With DFT-HSE06, we obtain for L12 PtCu3 (+3% [110] uniaxial strain) a lowest optical-branch frequency at the BZ center (negative for an imaginary mode) of 129.3 1/cm.
Calculations on V3MoSi2 (space group Cmmm, orthorhombic) with DFT-HSE06 yield a lowest optical-branch frequency at the BZ center (negative for an imaginary mode) of 169.4 1/cm.
Calculations on Na2HgSnS3Te (space group Cm, monoclinic) with DFT-r2SCAN yield a lowest optical-branch frequency at the BZ center (negative for an imaginary mode) of 32.76 1/cm.
Calculations on AgHg2BSe4 (space group I-4) (+1.6% biaxial strain in the (001) plane, other dimensions held) with DFT-PBEsol yield a lowest optical-branch frequency at the BZ center (negative for an imaginary mode) of 20.92 1/cm.
Calculations on SrIr3B2 (space group P6/mmm) with DFT-HSE06 yield a lowest optical-branch frequency at the BZ center (negative for an imaginary mode) of 100.4 1/cm.
Calculations on K2Te (space group Cmcm, orthorhombic) with PET-OMat-S (machine-learned potential) yield a lowest optical-branch frequency at the BZ center (negative for an imaginary mode) of -60.25 1/cm.
With r²SCAN+D3(BJ), we obtain for BS (space group Fmm2, orthorhombic) a lowest optical-branch frequency at the BZ center (negative for an imaginary mode) of 199.7 1/cm.
Calculations on MgTlO6I (space group P312, trigonal) (pressurized to 16 GPa) with DFT-HSE06 yield a lowest optical-branch frequency at the BZ center (negative for an imaginary mode) of 84.86 1/cm.
Calculations on CdZn4S4Te (space group R3m, rhombohedral) with PET-MAD-S 1.6+D3(BJ) (machine-learned potential) yield a lowest optical-branch frequency at the BZ center (negative for an imaginary mode) of 33.48 1/cm, a mean κ_lat (T = 300 K) of 8.154 W/(m K), a lattice contribution to the thermal conductivity normal to the c axis at 300 K of 9.603 W/(m K), a c-axis lattice thermal conductivity at 300 K of 5.258 W/(m K) and an average lattice thermal conductivity of the isotopically pure crystal at 300 K of 8.482 W/(m K).
With DFT-HSE06, we obtain for Ba2Au4ZnGaIn2 (space group C222, orthorhombic) a lowest optical-branch frequency at the BZ center (negative for an imaginary mode) of 21.73 1/cm.
With MACE-MPA-0 (machine-learned potential), we obtain for MgGeS3 (space group R-3, rhombohedral) a lowest optical-branch frequency at the BZ center (negative for an imaginary mode) of 90.82 1/cm.
With DFT-PBEsol, we obtain for CaAl2O4 (space group P6_322, hexagonal) a lowest optical-branch frequency at the BZ center (negative for an imaginary mode) of -175.3 1/cm, a direction-averaged optical dielectric constant of 3.013, a polarization-averaged long-wavelength refractive index of 1.736 and a Δn (ne − no) of -0.002. When CaAl2O4 (P21/c) is measured, the refractive index is 1.643 (at 589 nm) and the size of the birefringence is 0.02 (single crystal, at 589 nm).
Calculations on Cu2HgPbS4 (space group I-42m, tetragonal) with SevenNet-0 (machine-learned potential) yield a lowest optical-branch frequency at the BZ center (negative for an imaginary mode) of 36.86 1/cm.
With PET-OMat-S (machine-learned potential), we obtain for KLiZnSe2 (space group I-4m2, tetragonal) a lowest optical-branch frequency at the BZ center (negative for an imaginary mode) of 61.95 1/cm.
With DFT-PBEsol, we obtain for Pb3SnS4 (space group Amm2) a lowest optical-branch frequency at the BZ center (negative for an imaginary mode) of 12.00 1/cm.
Calculations on B3PAsSb (space group P3m1, trigonal) (biaxially strained by -2.25% in the (0001) plane, cell otherwise fixed) with PET-MAD-S 1.6 (machine-learned potential) yield a lowest optical-branch frequency at the BZ center (negative for an imaginary mode) of 100.8 1/cm.
With DFT-PBEsol, we obtain for MgHgS2 (space group P3m1) (+0.75% uniaxial strain along [1-100]) a lowest optical-branch frequency at the BZ center (negative for an imaginary mode) of 23.29 1/cm.
Calculations on InGa2AlAs4 (space group Amm2, orthorhombic) (-2% [100] uniaxial strain) with DFT-PBEsol yield a lowest optical-branch frequency at the BZ center (negative for an imaginary mode) of 41.44 1/cm.
Calculations on 3R graphite (C) (pressurized to 1 GPa) with r²SCAN+rVV10 yield a lowest optical-branch frequency at the BZ center (negative for an imaginary mode) of 875.7 1/cm.
Calculations on CaSc2ZrO6 (space group R3, rhombohedral) ([11-20]–[0001] shear strain: +1.2%) with DFT-PBEsol yield a lowest optical-branch frequency at the BZ center (negative for an imaginary mode) of 172.2 1/cm, a direction-averaged optical dielectric constant of 4.558 and a polarization-averaged long-wavelength refractive index of 2.135.
Calculations on Si3C (space group C2/m) with DFT-PBEsol yield a lowest optical-branch frequency at the BZ center (negative for an imaginary mode) of -55.14 1/cm.
Calculations on TiMnRhSn (space group F-43m, cubic) with MACE-MPA-0 (machine-learned potential) yield a lowest optical-branch frequency at the BZ center (negative for an imaginary mode) of 171.8 1/cm.
Calculations on TaSi3CGe3 (space group Pmm2, orthorhombic) with DFT-HSE06 yield a lowest optical-branch frequency at the BZ center (negative for an imaginary mode) of 79.91 1/cm.
Calculations on BaZrN2 (space group P4/nmm, tetragonal) (pressurized to 16 GPa) with BLYP yield a lowest optical-branch frequency at the BZ center (negative for an imaginary mode) of 88.13 1/cm.
Calculations on Zr8Pd (space group I4/mmm, tetragonal) with DFT-r2SCAN yield a lowest optical-branch frequency at the BZ center (negative for an imaginary mode) of -45.44 1/cm.
With DFT-r2SCAN, we obtain for BaLa2Co (space group R3m, rhombohedral) a lowest optical-branch frequency at the BZ center (negative for an imaginary mode) of 22.97 1/cm.
Calculations on Rb2SnTeO6 (space group R3) with DFT-r2SCAN yield a lowest optical-branch frequency at the BZ center (negative for an imaginary mode) of 95.49 1/cm, a direction-averaged optical dielectric constant of 3.056, a polarization-averaged long-wavelength refractive index of 1.748 and a Δn (ne − no) of -0.138.
With rVV10, we obtain for CdSiS3 (space group R-3, rhombohedral) a lowest optical-branch frequency at the BZ center (negative for an imaginary mode) of 48.53 1/cm.
Calculations on Sr2PtAl (space group R3m, rhombohedral) (+2% [11-20] uniaxial strain) with DFT-PBEsol yield a lowest optical-branch frequency at the BZ center (negative for an imaginary mode) of 70.26 1/cm.
With DFT-PBEsol, we obtain for In2Ga2PSb3 (space group P3m1, trigonal) (+1.6% [0001] uniaxial strain) a lowest optical-branch frequency at the BZ center (negative for an imaginary mode) of 27.65 1/cm.
With MACE-MPA-0 (machine-learned potential), we obtain for SrAl2O4 (space group Fd-3m, cubic) a lowest optical-branch frequency at the BZ center (negative for an imaginary mode) of 111.6 1/cm.
Calculations on Rh2Ga2Sn (space group P-3m1, trigonal) with PET-OMat-S (machine-learned potential) yield a lowest optical-branch frequency at the BZ center (negative for an imaginary mode) of 78.04 1/cm.